Simulation summary

At the r2SCAN meta-GGA level, As substituting for S in rock-salt MgS (Fm-3m) (3.7% As) shows a net magnetic moment of the simulation cell (spin only) of 1 Bohr magnetons and a largest on-site spin moment of 0.323 Bohr magnetons.
At the GGA-PBEsol level, the V<sub>C</sub>[0] defect (next to 1 Si and 3 Ti) in TiSiC<sub>2</sub> (P3m1) (36-atom cell) (remark: doubtful) shows a net magnetic moment of the simulation cell (spin only) of 0.414 Bohr magnetons and a largest on-site spin moment of 0.065 Bohr magnetons.
According to DFT-LDA, the Nb<sub>i</sub>[0] defect in YScNb<sub>2</sub>O<sub>8</sub> (P2) (24-atom cell) (remark: doubtful: the moment doesn't fit the electron count, so bands are partly filled on this k-mesh) has a net magnetic moment of the simulation cell (spin only) of 0.819 Bohr magnetons and a largest on-site spin moment of 0.170 Bohr magnetons.
According to r2SCAN meta-GGA, the O<sub>N</sub> defect (next to 1 Ge and 2 Si) in GeSi<sub>5</sub>N<sub>8</sub> (I-4) (1 in 16) has a net magnetic moment of the simulation cell (spin only) of 1 Bohr magnetons and a largest on-site spin moment of 0.244 Bohr magnetons.
According to DFT-LDA, the I<sub>S</sub> defect (next to 1 Pt and 2 Zr) in a sheet of ZrPtS<sub>2</sub>Se<sub>2</sub> (25% I) (remark: doubtful) has a net magnetic moment of the simulation cell (spin only) of 0.061 Bohr magnetons and a largest on-site spin moment of 0.010 Bohr magnetons.
At the PBEsol+D3(BJ) level, a neutral Be vacancy in BeO (P42/mnm) (32-atom cell) shows a net magnetic moment of the simulation cell (spin only) of 2 Bohr magnetons and a largest on-site spin moment of 0.404 Bohr magnetons.
According to rSCAN, Se substituting for P in Al4PAs2Sb (Pmm2) (1 in 4) (remark: doubtful) has a net magnetic moment of the simulation cell (spin only) of 0.259 Bohr magnetons and a largest on-site spin moment of 0.006 Bohr magnetons.
At the GGA-PBEsol level, the O<sub>F</sub> defect in rock salt lithium fluoride (1 in 16) shows a net magnetic moment of the simulation cell (spin only) of 0.999 Bohr magnetons and a largest on-site spin moment of 0.666 Bohr magnetons.
According to r2SCAN meta-GGA, the Nb<sub>Ti</sub> defect in titanium dioxide (Pnma) (1 in 8) (remark: doubtful) has a net magnetic moment of the simulation cell (spin only) of 0.164 Bohr magnetons and a largest on-site spin moment of 0.033 Bohr magnetons.
According to PBE+D3(BJ), the N<sub>Se</sub> defect (site 3 of 3) in Mo<sub>2</sub>Se<sub>3</sub>Te (P3m1) (under -1.5% of biaxial strain in the (0001) plane, 1 in 12) (remark: doubtful) has a net magnetic moment of the simulation cell (spin only) of 0.106 Bohr magnetons and a largest on-site spin moment of 0.011 Bohr magnetons.
According to revPBE, the P<sub>O</sub> defect in Ba<sub>2</sub>LaSbO<sub>6</sub> (R-3) (1 in 24) has a net magnetic moment of the simulation cell (spin only) of 1 Bohr magnetons and a largest on-site spin moment of 0.671 Bohr magnetons.
At the DFT-LDA level, a neutral N vacancy (site 1 of 4) in GeSi2N4 (Cc) (28-atom cell) (remark: doubtful) shows a net magnetic moment of the simulation cell (spin only) of 0.486 Bohr magnetons and a largest on-site spin moment of 0.108 Bohr magnetons.
At the GGA-PBE level, the N<sub>O</sub> defect (site 1 of 4) in hafnium titanate (Pmn2<sub>1</sub>) (1 in 16) shows a net magnetic moment of the simulation cell (spin only) of 1 Bohr magnetons and a largest on-site spin moment of 0.814 Bohr magnetons.
At the GGA-PBEsol level, the Ge<sub>Ga</sub> defect (site 1 of 4) in Ga<sub>4</sub>Al<sub>3</sub>PAs<sub>6</sub> (R3m) (25% Ge) (remark: doubtful) shows a net magnetic moment of the simulation cell (spin only) of 0.080 Bohr magnetons and a largest on-site spin moment of 0.024 Bohr magnetons.
At the revTPSS level, the V<sub>Zn</sub>[0] defect in Mg<sub>3</sub>ZnO<sub>4</sub> (Pm-3m) (32-atom cell) (remark: doubtful) shows a net magnetic moment of the simulation cell (spin only) of 2 Bohr magnetons.
According to GGA-PBEsol, the V<sub>Fe</sub>[0] defect in iron oxyfluoride (Pmn2<sub>1</sub>) (24-atom cell) has a net magnetic moment of the simulation cell (spin only) of 2 Bohr magnetons and a largest on-site spin moment of 3.185 Bohr magnetons.
At the PBE+D3(BJ) level, the C<sub>Ga</sub> defect (site 2 of 4) in Ga<sub>4</sub>Se<sub>3</sub>S (P3m1) (1 in 16) (remark: doubtful: the moment doesn't fit the electron count, so bands are partly filled on this k-mesh) shows a net magnetic moment of the simulation cell (spin only) of 0.556 Bohr magnetons and a largest on-site spin moment of 0.062 Bohr magnetons.
According to GGA-PBEsol, F substituting for O (site 1 of 3) in HfTi3O8 (C222) (1 in 24) (remark: doubtful) has a net magnetic moment of the simulation cell (spin only) of 0.333 Bohr magnetons and a largest on-site spin moment of 0.042 Bohr magnetons.
At the r2SCAN+D3(BJ) level, the Ga<sub>Ge</sub> defect in Ge<sub>2</sub>SiN<sub>4</sub> (I-42d) (1 in 8) shows a net magnetic moment of the simulation cell (spin only) of 1 Bohr magnetons and a largest on-site spin moment of 0.085 Bohr magnetons.
At the WC level, a neutral Si vacancy (site 1 of 2) in LuSi2TaO8 (I-4) (24-atom cell) shows a net magnetic moment of the simulation cell (spin only) of 4 Bohr magnetons and a largest on-site spin moment of 0.636 Bohr magnetons.
According to r2SCAN+rVV10, the V<sub>Te</sub>[0] defect (site 2 of 3) in Mo<sub>2</sub>SeTe<sub>3</sub> (P3m1) (24-atom cell) (remark: doubtful) has a net magnetic moment of the simulation cell (spin only) of 0.125 Bohr magnetons and a largest on-site spin moment of 0.048 Bohr magnetons.
At the r2SCAN meta-GGA level, the V<sub>In</sub>[0] defect (next to 1 P and 3 Sb) in In<sub>5</sub>P<sub>2</sub>AsSb<sub>2</sub> (Cm) (30-atom cell) (remark: doubtful: the moment doesn't fit the electron count, so bands are partly filled on this k-mesh) shows a net magnetic moment of the simulation cell (spin only) of 0.778 Bohr magnetons and a largest on-site spin moment of 0.259 Bohr magnetons.
According to HSE06 hybrid DFT, the V<sub>P</sub>[0] defect (next to 1 Al and 3 Ga) in GaAlP<sub>2</sub> (R3m) (32-atom cell) (remark: doubtful) has a net magnetic moment of the simulation cell (spin only) of 0.250 Bohr magnetons and a largest on-site spin moment of 0.031 Bohr magnetons.
At the PBE0 level, Mn substituting for Hg (next to 1 Se and 3 Te) in Hg2SeTe (P3m1) (1 in 18) (remark: doubtful: the k-mesh, or the interpolation on it, may be too coarse) shows a net magnetic moment of the simulation cell (spin only) of 3 Bohr magnetons.
At the DFT-LDA level, the Fe<sub>Mn</sub> defect in K2NiF4-type Sr<sub>2</sub>MnO<sub>4</sub> (1 in 4) (remark: doubtful: the moment doesn't fit the electron count, so bands are partly filled on this k-mesh) shows a net magnetic moment of the simulation cell (spin only) of 0.778 Bohr magnetons and a largest on-site spin moment of 2.143 Bohr magnetons.
According to GGA-PBE, In substituting for Cd in CdPtF6 (R-3) (1 in 4) (remark: doubtful) has a net magnetic moment of the simulation cell (spin only) of 0.428 Bohr magnetons and a largest on-site spin moment of 0.068 Bohr magnetons.
According to r2SCAN meta-GGA, the N<sub>O</sub> defect (site 2 of 6) in Ga<sub>4</sub>SnSiO<sub>10</sub> (Amm2) (10% N) has a net magnetic moment of the simulation cell (spin only) of 1 Bohr magnetons and a largest on-site spin moment of 0.630 Bohr magnetons.
At the r2SCAN meta-GGA level, the B<sub>Si</sub> defect in willemite-II silicon nitride (1 in 12) shows a net magnetic moment of the simulation cell (spin only) of 0.999 Bohr magnetons and a largest on-site spin moment of 0.083 Bohr magnetons.
At the r2SCAN meta-GGA level, a neutral Ni interstitial in Ni23B6 (Fm-3m) (29-atom cell) shows a net magnetic moment of the simulation cell (spin only) of 5.002 Bohr magnetons and a largest on-site spin moment of 0.714 Bohr magnetons.
At the GGA-PBE level, the Mo<sub>Nb</sub> defect in TiNbCo<sub>4</sub> (F-43m) (1 in 4) (remark: doubtful) shows a net magnetic moment of the simulation cell (spin only) of 6.019 Bohr magnetons.
At the r2SCAN+rVV10 level, the V<sub>Se</sub>[0] defect in KFeSe<sub>2</sub> (C2) (32-atom cell) shows a net magnetic moment of the simulation cell (spin only) of 0.000 Bohr magnetons and a largest on-site spin moment of 3.364 Bohr magnetons.
At the DFT-LDA level, the As<sub>Se</sub> defect (site 1 of 3) in Zn<sub>6</sub>S<sub>2</sub>Se<sub>3</sub>Te (P3m1) (1 in 9) (remark: doubtful) shows a net magnetic moment of the simulation cell (spin only) of 0.000 Bohr magnetons and a largest on-site spin moment of 0.000 Bohr magnetons.